DFT results

formula, symmetry, system, experiment, functional, result
rutile NbO₂, -, -, -, PBE, electronic density of states near the Fermi level (within about 0.2 eV) 0.525 states/eV per atom
YSc4GaN6, P4mm, +1% uniaxial strain along [001], -, SevenNet-l3i5+D3(BJ) (machine-learned potential), volume per atom 11.7 A^3/atom
ZrPCl, P3m1, "+2.4% biaxial strain in the (0001) plane, other dimensions held", -, PET-OMAD-S+D3(BJ) (machine-learned potential), lowest zone-center optical phonon frequency (negative if imaginary) 136.3 cm⁻¹
Ga₆N₅As, Cm, -, -, AM05, electronic density of states near the Fermi level (within about 0.4 eV) 0.042 states/eV per atom
K, R-3m, -, "K (phase not stated): band gap 0 eV (a metal, no gap)", LDA (VWN), calculated E_g 0.00 eV
AuBiOSe, R3m, -, -, PBEsol, ρ 10.89 g/cm³; average nearest-neighbor distance 2.486 Å; lattice parameter along the a axis 3.957 Å; length of lattice vector c 16.90 Å; average nearest-neighbor distance at the 6-coordinate O site 2.614 Å
AgCrSSe, R3m, at 6 GPa, -, PBE, magnetization M 0.75 μ_B/atom
lithium zinc nitride LiZnN, P-43m, -, -, PBEsol, electron effective mass m* 0.14 m_0